We ran MACE-MPA-0 (machine-learned potential) on AlB$_2$N$_2$P in P3m1 (at 4 GPa) and found that its volume is 9.5 Å³/atom.

We ran DFT-PBEsol on Co5PdNi2 in R3m (at 10 GPa) and found that its change in volume is -3.847 %.

We ran DFT (LDA) on ordered CoIr$_2$Ga$_{0.5}$Al$_{0.5}$ in P4/mmm and found that its density of states within about 0.2 eV of the Fermi level is 1.260 states/eV per atom, its spin polarisation near the Fermi level is -55.92 %, its shear modulus (Hill average) is 78.63 GPa, its Young's modulus (Hill average) is 215.6 GPa, its elastic constant C11 is 431.4 GPa and its elastic constant C12 is 147.4 GPa.

When Sr$_2$Mn$_4$PbSi$_3$ in Amm2 (on the lattice of Sr2Mn4Si3Ge) is calculated with DFT-PBEsol, the mean distance to the nearest neighbour is 2.504 Å and the mean distance from the Pb site to its 4 nearest neighbours is 2.585 Å.

When TiCo$_2$NiAl$_2$ in Amm2 is calculated with PET-OMat-S (machine-learned potential), the bulk modulus is 158 GPa.

We ran PET-OMat-S (machine-learned potential) on Ta$_5$Cr$_4$ in I4/mmm and found that its shear modulus (Hill average) is 59.56 GPa, its Young's modulus (Hill average) is 163.1 GPa, its elastic constant C11 is 302.3 GPa, its elastic constant C12 is 167.3 GPa, its elastic constant C13 is 151.4 GPa and its elastic constant C33 is 322.9 GPa.

We ran HSEsol on Fe$_3$Sn in P6$_3$/mmc (+1% biaxial strain in the (10-10) plane, other dimensions held) and found that its calculated band gap is 0.00 eV.

We ran DFT-r2SCAN on W$_4$Ni in I4/m (-1% biaxial strain in the (001) plane) and found that its lattice constant a is 6.778 Å, its lattice constant c is 3.253 Å, its density is 17.65 g/cm³, its mean distance to the nearest neighbour is 2.664 Å, its shortest distance from Ni to its first shell of neighbours is 2.678 Å and its longest distance from Ni to its first shell of neighbours is 2.678 Å.

We ran LDA (VWN) on VNbFe$_4$ in F$\bar{4}$3m (on the lattice of VReFe4) (remark: doubtful) and found that its density of states within about 0.2 eV of the Fermi level is 1.500 states/eV per atom, its spin polarisation near the Fermi level is -1.35 % and its largest spin moment on one atom is 0.919 μB.

When V2Sn3S10 in C2/m (on the lattice of V2Sn3Se10) is calculated with r2SCAN+D3(BJ), the calculated smallest direct gap is 0.288 eV.

We ran DFT (LDA) on ordered Cd$_{0.5}$Zn$_{0.5}$S$_{0.5}$Se$_{0.5}$ in R3m and found that its volume is 22.5 Å³/atom.

We ran DFT-r2SCAN on PtPd$_2$Au in P4/mmm (+1% biaxial strain in the (001) plane) and found that its density of states within about 0.2 eV of the Fermi level is 1.414 states/eV per atom, its mean Fermi velocity is 2.724 10⁵ m/s and its mean in-plane stress, positive in tension is 1.229 GPa.